Relaxed structures from a DFT study of these cases:
- a 2-atom Ti cluster on bare CoSi2(111), ending in a Si-Co-Si trilayer
- a single Ti adatom on bare CoSi2(111), ending in a Si-Co-Si trilayer
- a 4-atom Ti cluster on bare CoSi2(111), ending in a Si-Co-Si trilayer
- a 5-atom Ti cluster on bare CoSi2(111), ending in a Si-Co-Si trilayer
- a 6-atom Ti cluster on bare CoSi2(111), ending in a Si-Co-Si trilayer

They can include metastable forms and reference structures, such as a clean host or a free molecule. Learned potentials proposed many of the starting structures, and made any amorphous part.

A slab (Co27Si54Ti), relaxed in r2SCAN+rVV10 with the first 27 atoms held:
82
Lattice="11.2586 0 0 -5.6293 9.7502 0 0 0 26.1" pbc="T T F"
Si 0 0 2
Si 3.753 0 2
Si 7.506 0 2
Si -1.876 3.25 2
Si 1.876 3.25 2
Si 5.629 3.25 2
Si -3.753 6.5 2
Si 0 6.5 2
Si 3.753 6.5 2
Co 0 2.167 2.766
Co 3.753 2.167 2.766
Co 7.506 2.167 2.766
Co -1.876 5.417 2.766
Co 1.876 5.417 2.766
Co 5.629 5.417 2.766
Co -3.753 8.667 2.766
Co 0 8.667 2.766
Co 3.753 8.667 2.766
Si 1.876 1.083 3.532
Si 5.629 1.083 3.532
Si 9.382 1.083 3.532
Si 0 4.333 3.532
Si 3.753 4.333 3.532
Si 7.506 4.333 3.532
Si -1.876 7.584 3.532
Si 1.876 7.584 3.532
Si 5.629 7.584 3.532
Si 0.004 2.168 5.024
Si 3.753 2.154 5.038
Si 7.502 2.168 5.024
Si -1.876 5.421 5.032
Si 1.865 5.423 5.038
Si 5.641 5.423 5.038
Si -3.749 8.664 5.032
Si -0.004 8.664 5.032
Si 3.753 8.662 5.024
Co 9.382 1.083 5.848
Co 3.753 4.333 5.814
Co -1.876 7.583 5.847
Co 1.87 1.078 5.857
Co 5.636 1.078 5.857
Co -0.008 4.33 5.857
Co 7.514 4.33 5.857
Co 1.875 7.591 5.857
Co 5.631 7.591 5.857
Si 1.877 3.25 6.628
Si 5.629 3.25 6.628
Si 3.753 6.5 6.628
Si -1.876 3.259 6.687
Si -3.752 6.501 6.666
Si -0.001 6.501 6.666
Si -5.621 9.745 6.687
Si -1.876 9.749 6.666
Si 1.869 9.745 6.687
Si 9.383 1.083 8.047
Si 3.753 4.333 8.1
Si -1.876 7.583 8.138
Si 1.85 1.06 8.156
Si 5.657 1.06 8.155
Si -0.033 4.321 8.155
Si 7.539 4.321 8.155
Si 1.871 7.618 8.155
Si 5.636 7.618 8.156
Co 1.895 3.26 8.906
Co 5.611 3.26 8.906
Co 3.753 6.479 8.906
Co 3.753 0.005 8.958
Co 7.552 0.026 9.045
Co 11.213 0.026 9.046
Co 9.382 3.197 9.045
Co 0.005 6.497 8.958
Co 7.501 6.497 8.958
Si 3.753 2.18 9.559
Si -1.876 5.41 9.613
Si 1.888 5.41 9.56
Si 5.618 5.41 9.559
Si -3.758 8.67 9.613
Si 0.006 8.67 9.613
Si 0.163 2.26 9.741
Si 7.343 2.261 9.74
Si 3.753 8.479 9.741
Ti 9.382 1.083 10.521

A slab (Co27Si54Ti), relaxed in RPBE with the first 27 atoms held:
82
Lattice="11.2586 0 0 -5.6293 9.7502 0 0 0 26.1" pbc="T T F"
Si 0 0 2
Si 3.753 0 2
Si 7.506 0 2
Si -1.876 3.25 2
Si 1.876 3.25 2
Si 5.629 3.25 2
Si -3.753 6.5 2
Si 0 6.5 2
Si 3.753 6.5 2
Co 0 2.167 2.766
Co 3.753 2.167 2.766
Co 7.506 2.167 2.766
Co -1.876 5.417 2.766
Co 1.876 5.417 2.766
Co 5.629 5.417 2.766
Co -3.753 8.667 2.766
Co 0 8.667 2.766
Co 3.753 8.667 2.766
Si 1.876 1.083 3.532
Si 5.629 1.083 3.532
Si 9.382 1.083 3.532
Si 0 4.333 3.532
Si 3.753 4.333 3.532
Si 7.506 4.333 3.532
Si -1.876 7.584 3.532
Si 1.876 7.584 3.532
Si 5.629 7.584 3.532
Si 0.005 2.17 5.059
Si 3.753 2.155 5.066
Si 7.5 2.17 5.059
Si -1.876 5.421 5.059
Si 1.867 5.422 5.066
Si 5.639 5.422 5.066
Si -3.749 8.665 5.059
Si -0.004 8.665 5.059
Si 3.753 8.661 5.059
Co 1.871 1.077 5.932
Co 5.634 1.077 5.932
Co 9.382 1.083 5.931
Co -0.008 4.332 5.932
Co 3.753 4.333 5.879
Co 7.513 4.332 5.932
Co -1.877 7.583 5.925
Co 1.874 7.591 5.932
Co 5.632 7.591 5.932
Si 1.879 3.252 6.75
Si 5.626 3.252 6.749
Si 3.753 6.497 6.749
Si 3.753 0.002 6.789
Si -1.877 3.261 6.802
Si 0.001 6.499 6.789
Si 7.504 6.499 6.789
Si -5.62 9.745 6.802
Si 1.867 9.745 6.802
Si 9.382 1.083 8.187
Si 3.753 4.333 8.203
Si 1.85 1.062 8.276
Si 5.656 1.062 8.276
Si -0.032 4.321 8.276
Si 7.537 4.321 8.276
Si -1.877 7.583 8.258
Si 1.871 7.617 8.276
Si 5.635 7.617 8.276
Co 3.753 0.006 9.132
Co 1.898 3.262 9.075
Co 5.608 3.262 9.075
Co 0.005 6.497 9.132
Co 3.753 6.475 9.075
Co 7.501 6.497 9.132
Co 7.549 0.025 9.216
Co 11.215 0.025 9.216
Co 9.382 3.2 9.216
Si 3.753 2.181 9.775
Si -1.876 5.414 9.821
Si 1.889 5.409 9.775
Si 5.617 5.41 9.775
Si -3.756 8.668 9.821
Si 0.003 8.668 9.821
Si 0.171 2.265 9.946
Si 7.335 2.265 9.946
Si 3.753 8.469 9.946
Ti 9.382 1.083 10.725

A slab (Co27Si54Ti2, net moment 1.3 μB), relaxed in r2SCAN+rVV10 with the first 27 atoms held:
83
Lattice="11.2586 0 0 -5.6293 9.7502 0 0 0 26.1" pbc="T T F"
Si 0 0 2
Si 3.753 0 2
Si 7.506 0 2
Si -1.876 3.25 2
Si 1.876 3.25 2
Si 5.629 3.25 2
Si -3.753 6.5 2
Si 0 6.5 2
Si 3.753 6.5 2
Co 0 2.167 2.766
Co 3.753 2.167 2.766
Co 7.506 2.167 2.766
Co -1.876 5.417 2.766
Co 1.876 5.417 2.766
Co 5.629 5.417 2.766
Co -3.753 8.667 2.766
Co 0 8.667 2.766
Co 3.753 8.667 2.766
Si 1.876 1.083 3.532
Si 5.629 1.083 3.532
Si 9.382 1.083 3.532
Si 0 4.333 3.532
Si 3.753 4.333 3.532
Si 7.506 4.333 3.532
Si -1.876 7.584 3.532
Si 1.876 7.584 3.532
Si 5.629 7.584 3.532
Si -0.018 2.177 5.034
Si 3.759 2.163 5.033
Si 7.505 2.167 5.034
Si -1.877 5.416 5.034
Si 1.869 5.417 5.03
Si 5.636 5.412 5.033
Si -3.746 8.663 5.033
Si -0.011 8.673 5.018
Si 3.749 8.673 5.031
Co 1.863 1.091 5.818
Co 3.75 4.329 5.848
Co 7.505 4.334 5.847
Co 5.631 7.587 5.848
Co 5.631 1.071 5.853
Co 9.374 1.078 5.868
Co 0 4.343 5.868
Co -1.865 7.587 5.853
Co 1.86 7.593 5.85
Si -0.001 0.005 6.633
Si 3.734 0.011 6.623
Si 1.872 3.248 6.633
Si 5.63 3.24 6.642
Si -3.744 6.504 6.642
Si 3.764 6.494 6.584
Si 7.503 0.008 6.682
Si -1.877 3.25 6.665
Si -0.009 6.498 6.683
Si 1.838 1.106 8.099
Si 5.654 1.066 8.14
Si 7.518 4.326 8.128
Si 3.754 4.359 8.143
Si -1.849 7.57 8.14
Si 1.889 7.576 8.065
Si 5.608 7.569 8.143
Si 9.339 1.074 8.165
Si -0.014 4.375 8.165
Co 3.695 0.033 8.896
Co 11.248 0.002 8.927
Co 5.618 3.228 8.927
Co 1.869 3.259 8.928
Co -3.739 6.52 8.927
Co 9.38 3.251 8.962
Co 0.049 6.537 9.049
Co 3.737 6.509 8.975
Co 1.868 9.689 9.048
Si -0.002 2.168 9.55
Si 3.738 2.165 9.523
Si -3.76 8.68 9.523
Si 7.498 2.156 9.588
Si -1.871 5.428 9.588
Si 5.725 5.361 9.577
Si -0.21 8.788 9.702
Si 1.865 5.267 9.827
Si 3.876 8.753 9.826
Ti 1.752 7.656 10.603
Ti 3.956 6.388 11.154

A slab (Co27Si54Ti2, net moment 1.3 μB), relaxed in RPBE with the first 27 atoms held:
83
Lattice="11.2586 0 0 -5.6293 9.7502 0 0 0 26.1" pbc="T T F"
Si 0 0 2
Si 3.753 0 2
Si 7.506 0 2
Si -1.876 3.25 2
Si 1.876 3.25 2
Si 5.629 3.25 2
Si -3.753 6.5 2
Si 0 6.5 2
Si 3.753 6.5 2
Co 0 2.167 2.766
Co 3.753 2.167 2.766
Co 7.506 2.167 2.766
Co -1.876 5.417 2.766
Co 1.876 5.417 2.766
Co 5.629 5.417 2.766
Co -3.753 8.667 2.766
Co 0 8.667 2.766
Co 3.753 8.667 2.766
Si 1.876 1.083 3.532
Si 5.629 1.083 3.532
Si 9.382 1.083 3.532
Si 0 4.333 3.532
Si 3.753 4.333 3.532
Si 7.506 4.333 3.532
Si -1.876 7.584 3.532
Si 1.876 7.584 3.532
Si 5.629 7.584 3.532
Si -0.014 8.675 5.048
Si -0.018 2.177 5.059
Si 3.757 2.159 5.061
Si 7.503 2.166 5.06
Si -1.877 5.419 5.06
Si 1.869 5.415 5.068
Si 5.635 5.413 5.065
Si -3.744 8.667 5.061
Si 3.751 8.674 5.068
Co 1.86 1.093 5.891
Co 5.633 1.069 5.929
Co 9.372 1.084 5.943
Co -0.005 4.342 5.943
Co 3.751 4.326 5.919
Co 7.506 4.333 5.92
Co -1.863 7.587 5.93
Co 1.857 7.595 5.924
Co 5.635 7.588 5.919
Si 3.729 0.013 6.746
Si 3.762 6.495 6.7
Si -0.003 0.006 6.757
Si 7.506 0.005 6.797
Si -1.875 3.249 6.785
Si 1.87 3.249 6.757
Si 5.629 3.239 6.753
Si -3.744 6.505 6.754
Si -0.005 6.497 6.797
Si 1.838 1.106 8.216
Si 7.518 4.326 8.241
Si 1.897 7.572 8.196
Si 5.658 1.058 8.261
Si 9.345 1.072 8.282
Si -0.009 4.371 8.282
Si 3.752 4.353 8.254
Si -1.84 7.571 8.261
Si 5.612 7.574 8.254
Co 3.696 0.033 9.069
Co 11.247 -0.001 9.102
Co 5.624 3.226 9.087
Co 1.871 3.26 9.103
Co 9.38 3.251 9.134
Co -3.736 6.516 9.088
Co 3.743 6.506 9.143
Co 0.061 6.532 9.221
Co 1.879 9.681 9.221
Si 3.743 2.167 9.736
Si -3.758 8.675 9.736
Si 0.001 2.166 9.771
Si 7.5 2.152 9.788
Si -1.866 5.429 9.788
Si 5.722 5.362 9.758
Si -0.205 8.785 9.9
Si 1.86 5.255 10.053
Si 3.884 8.763 10.053
Ti 1.765 7.647 10.83
Ti 3.951 6.389 11.37

A slab (Co27Si54Ti4, net moment 3.2 μB), relaxed in r2SCAN+rVV10 with the first 27 atoms held:
85
Lattice="11.2586 0 0 -5.6293 9.7502 0 0 0 26.1" pbc="T T F"
Si 0 0 2
Si 3.753 0 2
Si 7.506 0 2
Si -1.876 3.25 2
Si 1.876 3.25 2
Si 5.629 3.25 2
Si -3.753 6.5 2
Si 0 6.5 2
Si 3.753 6.5 2
Co 0 2.167 2.766
Co 3.753 2.167 2.766
Co 7.506 2.167 2.766
Co -1.876 5.417 2.766
Co 1.876 5.417 2.766
Co 5.629 5.417 2.766
Co -3.753 8.667 2.766
Co 0 8.667 2.766
Co 3.753 8.667 2.766
Si 1.876 1.083 3.532
Si 5.629 1.083 3.532
Si 9.382 1.083 3.532
Si 0 4.333 3.532
Si 3.753 4.333 3.532
Si 7.506 4.333 3.532
Si -1.876 7.584 3.532
Si 1.876 7.584 3.532
Si 5.629 7.584 3.532
Si -0.004 2.139 5.038
Si 3.75 2.168 5.036
Si 7.503 2.167 5.037
Si -1.899 5.409 5.033
Si 1.889 5.409 5.032
Si 5.626 5.418 5.037
Si -3.786 8.686 5.038
Si -0.005 8.691 5.032
Si 3.773 8.683 5.038
Co -0.004 4.308 5.825
Co -1.908 7.603 5.821
Co 1.896 7.6 5.821
Co 1.882 1.093 5.862
Co 5.626 1.089 5.877
Co 9.371 1.089 5.86
Co 3.749 4.335 5.876
Co 7.499 4.333 5.877
Co 5.623 7.573 5.86
Si -0.009 6.507 6.388
Si 3.739 0.009 6.661
Si 7.508 0.008 6.658
Si 11.253 0.003 6.663
Si 1.869 3.245 6.662
Si 9.376 3.241 6.658
Si 5.622 3.254 6.665
Si 3.75 6.508 6.658
Si 7.491 6.508 6.658
Si 5.625 1.14 8.106
Si -0.004 4.245 8.093
Si 3.794 4.307 8.104
Si 7.457 4.307 8.108
Si -1.959 7.63 8.091
Si 1.942 7.625 8.089
Si 1.891 1.095 8.16
Si 9.363 1.091 8.156
Si 5.623 7.565 8.156
Co -0.013 6.499 8.595
Co 3.768 0.008 9.025
Co 7.478 0.002 9.021
Co 11.253 0.001 8.958
Co 1.885 3.268 9.029
Co 9.365 3.264 9.02
Co 3.736 6.482 9.023
Co 7.503 6.485 9.018
Co 5.623 3.254 9.143
Si -1.697 5.527 9.494
Si 1.659 5.538 9.515
Si -0.009 8.435 9.505
Si -0.01 2.151 9.565
Si -3.776 8.679 9.565
Si 3.758 8.68 9.562
Si 3.591 2.079 9.94
Si 7.654 2.078 9.914
Si 5.622 5.606 9.922
Ti 5.625 0.774 10.648
Ti 3.478 4.495 10.642
Ti 7.754 4.485 10.653
Ti 5.622 3.251 11.496

A slab (Co27Si54Ti4, net moment 3.6 μB), relaxed in r2SCAN+rVV10 with the first 27 atoms held:
85
Lattice="11.2586 0 0 -5.6293 9.7502 0 0 0 26.1" pbc="T T F"
Si 0 0 2
Si 3.753 0 2
Si 7.506 0 2
Si -1.876 3.25 2
Si 1.876 3.25 2
Si 5.629 3.25 2
Si -3.753 6.5 2
Si 0 6.5 2
Si 3.753 6.5 2
Co 0 2.167 2.766
Co 3.753 2.167 2.766
Co 7.506 2.167 2.766
Co -1.876 5.417 2.766
Co 1.876 5.417 2.766
Co 5.629 5.417 2.766
Co -3.753 8.667 2.766
Co 0 8.667 2.766
Co 3.753 8.667 2.766
Si 1.876 1.083 3.532
Si 5.629 1.083 3.532
Si 9.382 1.083 3.532
Si 0 4.333 3.532
Si 3.753 4.333 3.532
Si 7.506 4.333 3.532
Si -1.876 7.584 3.532
Si 1.876 7.584 3.532
Si 5.629 7.584 3.532
Si 0.005 2.167 5.041
Si 3.756 2.18 5.039
Si 7.503 2.168 5.041
Si -1.874 5.404 5.042
Si 1.891 5.408 5.038
Si 5.62 5.407 5.039
Si -3.759 8.67 5.043
Si 0.012 8.672 5.042
Si 3.755 8.662 5.041
Co 1.874 1.091 5.846
Co 5.632 1.09 5.846
Co 9.381 1.084 5.818
Co 0.005 4.328 5.847
Co 7.501 4.328 5.846
Co -1.877 7.584 5.84
Co 1.883 7.581 5.847
Co 5.622 7.582 5.846
Co 3.754 4.333 5.876
Si 3.748 0.009 6.554
Si 7.506 0.004 6.592
Si 11.249 0.006 6.588
Si 9.379 3.247 6.592
Si 0 6.5 6.553
Si 7.496 6.5 6.554
Si 1.877 3.256 6.651
Si 5.621 3.255 6.653
Si 3.748 6.497 6.651
Si 1.893 1.105 8.132
Si 5.623 1.105 8.133
Si 9.386 1.081 8.103
Si 0.03 4.328 8.133
Si 7.484 4.328 8.133
Si -1.872 7.581 8.132
Si 1.897 7.56 8.133
Si 5.62 7.558 8.132
Si 3.758 4.33 8.174
Co -0.001 0 8.871
Co 3.756 0 8.916
Co 7.51 0.002 8.877
Co 9.383 3.245 8.877
Co -3.752 6.498 8.917
Co 0.002 6.499 8.915
Co 1.874 3.246 8.973
Co 5.636 3.246 8.975
Co 3.756 6.504 8.973
Si -0.021 2.158 9.518
Si 7.522 2.158 9.521
Si 3.75 8.689 9.518
Si 3.753 2.181 9.641
Si -1.877 5.348 9.575
Si 1.885 5.412 9.642
Si 5.617 5.41 9.64
Si -3.813 8.701 9.576
Si 0.059 8.702 9.575
Ti -3.403 6.702 11.175
Ti -0.346 6.7 11.174
Ti -1.876 9.348 11.174
Ti -1.869 7.581 13.101

A slab (Co27Si54Ti4, net moment 1.1 μB), relaxed in r2SCAN+rVV10 with the first 27 atoms held:
85
Lattice="11.2586 0 0 -5.6293 9.7502 0 0 0 26.1" pbc="T T F"
Si 0 0 2
Si 3.753 0 2
Si 7.506 0 2
Si -1.876 3.25 2
Si 1.876 3.25 2
Si 5.629 3.25 2
Si -3.753 6.5 2
Si 0 6.5 2
Si 3.753 6.5 2
Co 0 2.167 2.766
Co 3.753 2.167 2.766
Co 7.506 2.167 2.766
Co -1.876 5.417 2.766
Co 1.876 5.417 2.766
Co 5.629 5.417 2.766
Co -3.753 8.667 2.766
Co 0 8.667 2.766
Co 3.753 8.667 2.766
Si 1.876 1.083 3.532
Si 5.629 1.083 3.532
Si 9.382 1.083 3.532
Si 0 4.333 3.532
Si 3.753 4.333 3.532
Si 7.506 4.333 3.532
Si -1.876 7.584 3.532
Si 1.876 7.584 3.532
Si 5.629 7.584 3.532
Si 0.001 2.169 5.029
Si 3.739 2.156 5.028
Si 7.521 2.156 5.028
Si -1.848 5.434 5.027
Si 1.85 5.434 5.027
Si 5.63 5.433 5.028
Si 0.001 8.636 5.026
Si -3.75 8.664 5.029
Si 3.751 8.664 5.029
Co 5.63 1.052 5.828
Co 3.727 4.347 5.824
Co 7.533 4.348 5.823
Co 1.875 1.081 5.882
Co 9.385 1.08 5.883
Co 0.001 4.324 5.859
Co -1.884 7.59 5.862
Co 1.885 7.59 5.862
Co 5.63 7.583 5.881
Si 5.63 3.249 6.423
Si -1.867 3.256 6.669
Si 1.869 3.256 6.669
Si -3.741 6.502 6.671
Si 0.001 6.501 6.678
Si 3.742 6.503 6.671
Si -5.628 9.747 6.672
Si -1.873 9.74 6.677
Si 1.875 9.74 6.677
Si 5.63 0.998 8.098
Si 1.838 1.054 8.112
Si 9.423 1.054 8.112
Si 3.678 4.372 8.092
Si 7.582 4.372 8.092
Si 5.63 7.63 8.113
Si 0.001 4.319 8.152
Si -1.888 7.594 8.157
Si 1.89 7.594 8.158
Co 5.63 3.25 8.633
Co 3.741 0.018 9.039
Co 7.52 0.017 9.04
Co 1.888 3.231 9.027
Co 9.373 3.231 9.026
Co 0.001 6.499 8.97
Co 3.77 6.502 9.03
Co 7.491 6.503 9.029
Co 5.63 9.74 9.161
Si 3.95 2.276 9.531
Si 7.311 2.276 9.529
Si 5.63 5.207 9.485
Si -1.858 5.424 9.578
Si 1.859 5.424 9.578
Si 0.001 8.645 9.583
Si 0.001 2.347 9.882
Si -3.589 8.572 9.933
Si 3.59 8.571 9.938
Ti 2.118 1.239 10.662
Ti 9.143 1.239 10.663
Ti 5.632 7.271 10.671
Ti 5.623 9.683 11.48

A slab (Co27Si54Ti4, net moment 3.6 μB), relaxed in r2SCAN+rVV10 with the first 27 atoms held:
85
Lattice="11.2586 0 0 -5.6293 9.7502 0 0 0 26.1" pbc="T T F"
Si 0 0 2
Si 3.753 0 2
Si 7.506 0 2
Si -1.876 3.25 2
Si 1.876 3.25 2
Si 5.629 3.25 2
Si -3.753 6.5 2
Si 0 6.5 2
Si 3.753 6.5 2
Co 0 2.167 2.766
Co 3.753 2.167 2.766
Co 7.506 2.167 2.766
Co -1.876 5.417 2.766
Co 1.876 5.417 2.766
Co 5.629 5.417 2.766
Co -3.753 8.667 2.766
Co 0 8.667 2.766
Co 3.753 8.667 2.766
Si 1.876 1.083 3.532
Si 5.629 1.083 3.532
Si 9.382 1.083 3.532
Si 0 4.333 3.532
Si 3.753 4.333 3.532
Si 7.506 4.333 3.532
Si -1.876 7.584 3.532
Si 1.876 7.584 3.532
Si 5.629 7.584 3.532
Si 0.001 2.181 5.029
Si 3.75 2.168 5.029
Si 7.51 2.168 5.029
Si -1.862 5.409 5.029
Si 1.865 5.408 5.029
Si 5.63 5.405 5.034
Si -3.742 8.671 5.034
Si 0.001 8.662 5.03
Si 3.744 8.672 5.034
Co 1.88 1.089 5.85
Co 5.63 1.083 5.818
Co 9.381 1.09 5.85
Co 3.749 4.327 5.85
Co 7.512 4.327 5.85
Co -1.869 7.581 5.85
Co 1.87 7.581 5.849
Co 5.63 7.583 5.846
Co 0.001 4.333 5.88
Si 0.001 0.006 6.576
Si 3.76 0.003 6.612
Si 7.499 0.004 6.611
Si 5.63 3.242 6.612
Si -3.746 6.496 6.576
Si 3.748 6.496 6.576
Si -1.871 3.252 6.673
Si 1.873 3.252 6.673
Si 0 6.494 6.673
Si 1.865 1.105 8.134
Si 5.631 1.082 8.1
Si 9.397 1.106 8.135
Si 3.728 4.332 8.134
Si 7.533 4.332 8.135
Si -1.862 7.56 8.135
Si 1.864 7.559 8.135
Si 5.63 7.583 8.137
Si 0.002 4.332 8.175
Co 0.002 0 8.933
Co 3.758 0.001 8.888
Co 7.504 0.001 8.887
Co 5.631 3.245 8.888
Co -3.752 6.499 8.933
Co 3.754 6.499 8.933
Co 1.884 3.245 8.986
Co 9.377 3.246 8.986
Co 0.001 6.506 8.986
Si 3.774 2.154 9.542
Si 7.487 2.154 9.541
Si 0.001 8.689 9.541
Si 5.63 5.343 9.596
Si -3.688 8.703 9.596
Si 3.691 8.702 9.596
Si 0.001 2.183 9.662
Si -1.861 5.408 9.661
Si 1.862 5.407 9.662
Ti 4.092 6.695 11.186
Ti 7.167 6.695 11.186
Ti 5.63 9.359 11.186
Ti 5.631 7.582 13.095

A slab (Co27Si54Ti4, net moment 1 μB), relaxed in RPBE with the first 27 atoms held:
85
Lattice="11.2586 0 0 -5.6293 9.7502 0 0 0 26.1" pbc="T T F"
Si 0 0 2
Si 3.753 0 2
Si 7.506 0 2
Si -1.876 3.25 2
Si 1.876 3.25 2
Si 5.629 3.25 2
Si -3.753 6.5 2
Si 0 6.5 2
Si 3.753 6.5 2
Co 0 2.167 2.766
Co 3.753 2.167 2.766
Co 7.506 2.167 2.766
Co -1.876 5.417 2.766
Co 1.876 5.417 2.766
Co 5.629 5.417 2.766
Co -3.753 8.667 2.766
Co 0 8.667 2.766
Co 3.753 8.667 2.766
Si 1.876 1.083 3.532
Si 5.629 1.083 3.532
Si 9.382 1.083 3.532
Si 0 4.333 3.532
Si 3.753 4.333 3.532
Si 7.506 4.333 3.532
Si -1.876 7.584 3.532
Si 1.876 7.584 3.532
Si 5.629 7.584 3.532
Si -1.845 5.437 5.049
Si 1.845 5.436 5.049
Si 0 8.632 5.048
Si 0 2.167 5.063
Si 3.739 2.158 5.063
Si 7.519 2.158 5.063
Si 5.629 5.432 5.062
Si -3.752 8.665 5.063
Si 3.751 8.665 5.063
Co 5.629 1.038 5.896
Co 0 4.326 5.932
Co 3.714 4.356 5.891
Co 7.544 4.356 5.891
Co -1.883 7.59 5.935
Co 1.883 7.59 5.935
Co 1.874 1.08 5.965
Co 9.384 1.08 5.965
Co 5.629 7.583 5.963
Si 5.629 3.251 6.512
Si -1.866 3.251 6.783
Si 1.866 3.251 6.783
Si -3.744 6.509 6.786
Si 0 6.502 6.793
Si 3.744 6.509 6.787
Si -1.88 9.741 6.793
Si 1.879 9.74 6.793
Si 5.629 9.747 6.794
Si 5.629 0.993 8.21
Si 1.833 1.052 8.248
Si 9.425 1.052 8.248
Si 3.675 4.376 8.201
Si 7.583 4.376 8.201
Si 5.629 7.633 8.248
Si 0 4.316 8.266
Si -1.893 7.597 8.272
Si 1.893 7.597 8.272
Co 5.629 3.249 8.748
Co 0 6.499 9.131
Co 3.735 0.012 9.205
Co 7.523 0.011 9.205
Co 1.882 3.231 9.187
Co 9.376 3.231 9.187
Co 3.766 6.512 9.195
Co 7.492 6.512 9.195
Co 5.629 9.737 9.339
Si 3.962 2.284 9.716
Si 7.297 2.283 9.713
Si 5.629 5.194 9.663
Si -1.861 5.424 9.77
Si 1.861 5.424 9.77
Si 0 8.647 9.774
Si 0 2.356 10.108
Si -3.578 8.566 10.182
Si 3.578 8.566 10.185
Ti 2.129 1.249 10.871
Ti 9.129 1.25 10.872
Ti 5.63 7.251 10.882
Ti 5.625 9.671 11.718

A slab (Co27Si54Ti4, net moment 2.8 μB), relaxed in RPBE with the first 27 atoms held:
85
Lattice="11.2586 0 0 -5.6293 9.7502 0 0 0 26.1" pbc="T T F"
Si 0 0 2
Si 3.753 0 2
Si 7.506 0 2
Si -1.876 3.25 2
Si 1.876 3.25 2
Si 5.629 3.25 2
Si -3.753 6.5 2
Si 0 6.5 2
Si 3.753 6.5 2
Co 0 2.167 2.766
Co 3.753 2.167 2.766
Co 7.506 2.167 2.766
Co -1.876 5.417 2.766
Co 1.876 5.417 2.766
Co 5.629 5.417 2.766
Co -3.753 8.667 2.766
Co 0 8.667 2.766
Co 3.753 8.667 2.766
Si 1.876 1.083 3.532
Si 5.629 1.083 3.532
Si 9.382 1.083 3.532
Si 0 4.333 3.532
Si 3.753 4.333 3.532
Si 7.506 4.333 3.532
Si -1.876 7.584 3.532
Si 1.876 7.584 3.532
Si 5.629 7.584 3.532
Si 0 2.178 5.059
Si 3.754 2.166 5.054
Si 7.504 2.166 5.054
Si -1.867 5.411 5.059
Si 1.867 5.411 5.059
Si 5.629 5.404 5.072
Si -3.742 8.673 5.072
Si 0 8.668 5.054
Si 3.742 8.673 5.072
Co 1.879 1.094 5.92
Co 5.629 1.083 5.893
Co 9.379 1.094 5.92
Co 3.745 4.325 5.92
Co 7.513 4.326 5.92
Co -1.866 7.581 5.92
Co 1.866 7.581 5.92
Co 5.629 7.583 5.931
Co 0 4.333 5.955
Si 0 0.01 6.709
Si 3.757 0.002 6.74
Si 7.501 0.002 6.74
Si 5.629 3.245 6.74
Si -3.744 6.495 6.709
Si 3.744 6.495 6.709
Si -1.875 3.251 6.782
Si 1.875 3.251 6.782
Si 0 6.498 6.782
Si 1.865 1.099 8.245
Si 5.629 1.083 8.218
Si 9.393 1.099 8.245
Si 3.734 4.336 8.245
Si 7.525 4.336 8.245
Si -1.869 7.566 8.245
Si 1.869 7.566 8.245
Si 0 4.333 8.29
Si 5.629 7.583 8.269
Co 0 0.003 9.116
Co 3.752 -0.001 9.067
Co 7.507 -0.001 9.067
Co 1.886 3.244 9.145
Co 9.372 3.244 9.146
Co 5.629 3.251 9.067
Co -3.751 6.499 9.117
Co 0 6.512 9.146
Co 3.751 6.499 9.116
Si 0 2.194 9.845
Si 3.78 2.151 9.759
Si 7.478 2.151 9.76
Si 5.629 5.345 9.826
Si -1.852 5.403 9.845
Si 1.852 5.403 9.845
Si -3.691 8.703 9.825
Si 0 8.698 9.759
Si 3.691 8.703 9.825
Ti 4.092 6.696 11.45
Ti 7.166 6.697 11.451
Ti 5.629 9.357 11.451
Ti 5.628 7.582 13.342

A slab (Co27Si54Ti5, net moment 5.6 μB), relaxed in r2SCAN+rVV10 with the first 27 atoms held:
86
Lattice="11.2586 0 0 -5.6293 9.7502 0 0 0 26.1" pbc="T T F"
Si 0 0 2
Si 3.753 0 2
Si 7.506 0 2
Si -1.876 3.25 2
Si 1.876 3.25 2
Si 5.629 3.25 2
Si -3.753 6.5 2
Si 0 6.5 2
Si 3.753 6.5 2
Co 0 2.167 2.766
Co 3.753 2.167 2.766
Co 7.506 2.167 2.766
Co -1.876 5.417 2.766
Co 1.876 5.417 2.766
Co 5.629 5.417 2.766
Co -3.753 8.667 2.766
Co 0 8.667 2.766
Co 3.753 8.667 2.766
Si 1.876 1.083 3.532
Si 5.629 1.083 3.532
Si 9.382 1.083 3.532
Si 0 4.333 3.532
Si 3.753 4.333 3.532
Si 7.506 4.333 3.532
Si -1.876 7.584 3.532
Si 1.876 7.584 3.532
Si 5.629 7.584 3.532
Si -0.009 2.175 5.043
Si 3.76 2.172 5.044
Si 7.509 2.16 5.043
Si -1.873 5.415 5.028
Si 1.873 5.425 5.036
Si 5.628 5.41 5.045
Si -3.748 8.66 5.044
Si 0.012 8.661 5.039
Si 3.728 8.672 5.043
Co 1.872 1.086 5.844
Co 5.636 1.083 5.842
Co -0.013 4.343 5.849
Co 3.749 4.338 5.845
Co 7.519 4.329 5.83
Co 5.617 7.587 5.82
Co 9.377 1.093 5.862
Co -1.869 7.57 5.855
Co 1.868 7.579 5.877
Si 3.751 0 6.537
Si 1.874 3.254 6.602
Si 5.631 3.257 6.59
Si 3.742 6.504 6.632
Si 7.487 6.5 6.551
Si 5.621 9.747 6.565
Si 9.373 3.252 6.651
Si 0.001 6.508 6.673
Si 1.873 9.747 6.659
Si 1.878 1.103 8.141
Si 5.646 1.065 8.133
Si 3.728 4.335 8.135
Si 7.528 4.311 8.115
Si 0.007 4.359 8.064
Si -1.826 7.559 8.142
Si 5.587 7.591 8.103
Si 9.36 1.101 8.15
Si 1.843 7.571 8.18
Co 7.47 6.507 8.815
Co 5.639 3.254 8.875
Co 3.747 6.505 8.946
Co -1.872 9.734 8.897
Co 5.607 9.737 8.922
Co 7.505 0.004 8.976
Co -1.845 3.281 9.007
Co 1.849 3.275 8.961
Co -0.006 6.455 9.065
Si 7.503 2.185 9.539
Si 5.625 5.418 9.466
Si -3.76 8.602 9.521
Si 3.803 2.198 9.564
Si 0.011 8.658 9.633
Si 3.738 8.656 9.595
Si -0.04 2.078 9.661
Si -2.061 5.498 9.651
Si 2 5.459 9.769
Ti -0.091 4.379 10.618
Ti 3.435 0.129 11.151
Ti 0.509 0.102 11.283
Ti 1.911 2.609 11.299
Ti 1.935 0.845 13.346
